r2SCAN+D3(BJ) run on orthorhombic GeAsSe [Pnna], isolated sheet, 3 layers thick finished: hole conductivity effective mass (directional harmonic mean) = 1.198 m0
PBEsol run on rhombohedral InAlS3 [R3c] finished: hole conductivity effective mass (directional harmonic mean) = 0.671 m0
PBE run on ZrSn2S6, isolated sheet finished: hole conductivity effective mass (directional harmonic mean) = 0.345 m0
LDA run on cubic MgZnAl4O8 [F-43m] (remark: doubtful) finished: hole conductivity effective mass (directional harmonic mean) = 1.061 m0
optB88-vdW run on Ca2ZnN2 [I4/mmm] finished: hole conductivity effective mass (directional harmonic mean) = 0.777 m0
PBE run on rhombohedral BaAl2B2O7 [R32] (remark: doubtful) finished: hole conductivity effective mass (directional harmonic mean) = 5.268 m0
PBEsol run on trigonal GeCSi2O8 [P3] finished: hole conductivity effective mass (directional harmonic mean) = 1.950 m0
PBE run on tetragonal MgZn2HgTe4 [I-42m] finished: hole conductivity effective mass (directional harmonic mean) = 0.201 m0
non-SCC DFTB+LJ (tight binding) run on rhombohedral molybdenum disulfide, isolated sheet, 2 layers thick finished: hole conductivity effective mass (directional harmonic mean) = 0.672 m0
revPBE+D3(BJ) run on orthorhombic SrH4O3 [Pmc21] (remark: doubtful) finished: hole conductivity effective mass (directional harmonic mean) = 3.118 m0
PBE+D3 run on triclinic SnSi2S2O4 [P1] (remark: doubtful) finished: hole conductivity effective mass (directional harmonic mean) = 1.869 m0
PBE run on orthorhombic SnSiO4 [Immm] finished: hole conductivity effective mass (directional harmonic mean) = 1.551 m0, highest Gamma-point phonon wavenumber of the calculated cell = 838.8 cm-1